Compound; Space group; System; Functional; Remark; Result
CuSe2; Pa-3; Ni substituting for Cu, 1 in 8; PET-OMat-S (machine-learned potential); -; substitution energy -0.52 eV
ordered Ge₁.₅Si₁.₅N₄; Pm; carbon-for-nitrogen substitution (site 3 of 8), 1 out of 16; PBE+D3; doubtful: it includes the strain energy of another functional's geometry; substitution energy 2.79 eV
(11-20) CoFe surface; R-3m; 3.7 Å thick; PET-OMat-S (machine-learned potential); -; surface energy per unit area 2.42 J/m²
SrEuSiGe3; Imm2; -; DFT-PBEsol; -; "density 5.867 g/cc; mean nearest-neighbour (NN) spacing 2.662 Å; a-axis lattice constant 4.365 Å; lattice constant b 4.468 Å; unit-cell edge length c 14.09 Å; average bond length from Ge to its 3 closest atoms 2.466 Å"
In₂BiTe₃; P-3m1; -; MACE-MPA-0 (machine-learned potential); -; "arithmetic mean of the Voigt and Reuss shear moduli 13.35 GPa; VRH Young's modulus 35.31 GPa; elastic stiffness coefficient c11 51.20 GPa; elastic stiffness coefficient c12 21.42 GPa; elastic stiffness coefficient c13 27.00 GPa; elastic stiffness coefficient c33 45.39 GPa"
SrHfRu2Ge2; Pmn21; -; PET-OMat-S (machine-learned potential); -; lowest zone-centre optic mode frequency (negative when imaginary) 54.91 cm⁻¹
WSSe; P3m1; -; PBE+D3(BJ); -; electron effective mass m* 0.62 m_e
HfPtSSe₃; Cm; two-dimensional (2D) nanosheet, layer number N = 1; DFT-r2SCAN; -; theoretical minimum direct energy gap 1.233 eV
(010) KCO₂ surface; Pbam; 16.6 Å thick; DFT-PBEsol; -; workfunction 3.94 eV
Pt4SiGe; Cmmm; -; PET-OMAD-S (machine-learned potential); -; V/N 15.8 Å³/atom
(001) MgPb surface; Pmma; 21.4 Å thick; DFT (LDA); -; workfunction 3.79 eV
Pb₂SnSe₃; P2/m; neutral selenium vacancy defect (site 4 of 4), 24-atom simulation cell; DFT-PBEsol; -; "average outward displacement of the defect's nearest neighbors -0.071 Å; maximum host-atom displacement 0.116 Å"
ordered Al₀.₅Ga₀.₅N; P3m1; neutral hydrogen in an interstitial position, 36-atom simulation cell; DFT (LDA); doubtful; total spin magnetic moment of the cell 0.926 Bohr magnetons
(010) β-digallium triselenide surface; -; 5.8 Å thick; HSE06@PBE; -; IP 6.10 eV
β-Ge3N4; P63/m; (0001) surface, 7.8 Å film; PET-MAD-S 1.6 (machine-learned potential); -; surface energy per unit area 2.27 J/m²
Al2PAs; R3m; (11-20) surface, 9.9 Å film; PBE+D3; -; theoretical minimum direct energy gap 1.305 eV
YLuSe2F2; R-3m; Zr substituting for Lu, 1 in 4; DFT-PBEsol; doubtful; "total spin magnetic moment of the cell 0.778 Bohr magnetons; largest local magnetic moment (spin contribution) 0.364 Bohr magnetons"
ordered BaHf₀.₅Zr₀.₅O₃; P4/mmm; phosphorus-for-oxygen substitution (next to 2 Zr), 1 out of 18; DFT-PBE; -; "total spin magnetic moment of the cell 1 Bohr magnetons; largest local magnetic moment (spin contribution) 0.306 Bohr magnetons"
anti-CdCl2-type cesium monoxide; -; nitrogen-for-oxygen substitution, 25% N substitution; r²SCAN+D4; -; "total spin magnetic moment of the cell 1 Bohr magnetons; largest local magnetic moment (spin contribution) 0.596 Bohr magnetons"
(100) Ni₃Fe surface; I4/mmm; 5.2 Å thick; PW91; doubtful: it includes the strain energy of another functional's geometry; surface energy per unit area 2.58 J/m²
In2GaAlSb4; R3m; neutral In vacancy (site 1 of 2), 32-atom cell, from the pure elements; DFT (LDA); doubtful: it includes the strain energy of another functional's geometry; formation energy 2.77 eV
(10-10) Ir₃CuCo₂Al₆ surface; P-3m1; 3.6 Å thick; DFT-PBE; -; D(E) averaged from about 0.2 eV below to about 0.2 eV above EF 0.574 states/eV per atom
(110) YAgIn surface; I4mm; 9.9 Å thick; DFT-PBE; -; theoretical energy band gap 0.00 eV
(010) Ga₂AlAsSb₂ surface; Imm2; 6.4 Å thick; DFT-PBE; -; conduction band minimum below the vacuum level 4.66 eV
wurtzite AlAs; P63mc; (11-20) surface, 4.0 Å film; RPBE; doubtful: it includes the strain energy of another functional's geometry; surface energy per unit area 0.50 J/m²
YB₂C₂; P4/mbm; neutral carbon vacancy defect, 40-atom simulation cell; DFT-r2SCAN; -; "average outward displacement of the defect's nearest neighbors 0.070 Å; maximum host-atom displacement 0.531 Å"
HfTaRu₂O₈; C2/m; -; SevenNet-0 (machine-learned potential); -; Debye temperature from elastic constants 421.3 K
bismuth selenide iodide; Pnma; tellurium-for-iodine substitution, 1 out of 8; rev-vdW-DF2; -; "total spin magnetic moment of the cell 0.999 Bohr magnetons; largest local magnetic moment (spin contribution) 0.345 Bohr magnetons"
ordered Cd₀.₅Hg₀.₅Se₀.₅Te₀.₅; P3m1; -; PET-OMat-S (machine-learned potential); -; "arithmetic mean of the Voigt and Reuss shear moduli 12.99 GPa; VRH Young's modulus 34.91 GPa; elastic stiffness coefficient c11 54.62 GPa; elastic stiffness coefficient c12 30.79 GPa; elastic stiffness coefficient c13 24.71 GPa; elastic stiffness coefficient c33 66.49 GPa"
CoAgCu; P3m1; manganese-for-cobalt substitution, 11.1% Mn substitution; DFT-PBEsol; not the ground state; "D(E) averaged from about 0.4 eV below to about 0.4 eV above EF 0.777 states/eV per atom; spin polarization P close to the Fermi level -60.33 %; total spin magnetic moment of the cell 16.77 Bohr magnetons; largest local magnetic moment (spin contribution) 3.480 Bohr magnetons"
HfSnS₄; C2/m; two-dimensional (2D) nanosheet, layer number N = 1; DFT-PBE; -; conduction band minimum below the vacuum level 6.27 eV
(110) LiPS₃ surface; C2/m; 11.3 Å thick; vdW-DF2; -; IP 6.42 eV